harmonic transition-state theory on r2SCAN+rVV10//rev-vdW-DF2 predicts that Al(CH$_{3}$CH(CH$_{2}$)CH$_{3}$)Br$_{2}$* → Al(CH$_{3}$CH(CH$_{2}$)CH$_{3}$)Br* + Br* on the Al-terminated γ-TiAl(110) surface (remark: the same calculation in rev-vdW-DF2 missed its lab check on barriers; the slab's lower magnetic state isn't used) has a log10 k$_{fwd}$ (s⁻¹) at 200 °C of 11.2, a log10 k$_{fwd}$ (s⁻¹) at 300 °C of 11.5, a log10 k$_{fwd}$ (s⁻¹) at 400 °C of 11.6, a log10(k$_{rev}$/s⁻¹) at 300 °C, per site at unit coverages of 12.2 and a log10 of the reaction probability per incident gas molecule at 300 °C of 0.0.